DFT results

IrRuF<sub>6</sub>(0001) surface (space group R-3), terminated by a half layer of Ir, with 3 F beneath by r2SCAN => empty surface states below conduction bottom 0.15 eV, tensile surface stress averaged over directions 0.1 N/m
alpha-alumina (space group R-3c), Ga<sub>Al</sub>-Mg<sub>Al</sub> associate by PBE0 => transition level above valence band (+2/+1) 0.57 eV, transition level above valence band (+1/0) 0.66 eV, transition level above valence band (0/-1) 1.09 eV